r2SCAN, of the electrons alone, at long wavelengths run on hafnium oxydifluoride in P4/mmm, tetragonal finished: RI = 1.646, birefringence Δn = 0.375
r2SCAN, of the electrons alone run on PdPS in P21/c finished: RI = 3.860, birefringence Δn = 0.762
r2SCAN, of the electrons alone, at long wavelengths run on double perovskite strontium magnesium tungstate in I4/m, tetragonal finished: RI = 2.012, birefringence Δn = 0.011
r2SCAN, of the electrons alone, at long wavelengths run on sodium thiophosphate in I-43m, cubic finished: RI = 1.978, birefringence Δn = 0.000
PBEsol, of the electrons alone, at long wavelengths run on HfZrO4 in P-4m2 finished: RI = 2.320, birefringence Δn = 0.121
r2SCAN, of the electrons alone, at long wavelengths run on silver indium sulfide in R-3m, rhombohedral finished: RI = 3.076, birefringence Δn = 0.006; vs measured: AgInS2 (chalcopyrite, I-42d): refractive index 2.5
r2SCAN, of the electrons alone, at long wavelengths run on GaAl3O6 in Pna21 finished: RI = 1.796, birefringence Δn = 0.012
r2SCAN, of the electrons alone, at long wavelengths run on YPbO2Cl in I4mm, tetragonal finished: RI = 2.065, birefringence Δn = 0.100
r2SCAN, of the electrons alone, at long wavelengths run on ZrCs2SeCl4 in P4mm, tetragonal finished: RI = 1.809, birefringence Δn = 0.477
r2SCAN, of the electrons alone, at long wavelengths run on Be7SiN6 in Pmn21 finished: RI = 2.092, birefringence Δn = 0.108
r2SCAN, of the electrons alone, at long wavelengths run on BiAlB2O6 in C2, monoclinic finished: RI = 1.725, birefringence Δn = 0.147
r2SCAN, of the electrons alone, at long wavelengths run on CdBaO2 in Pnma, orthorhombic finished: RI = 2.160, birefringence Δn = 0.023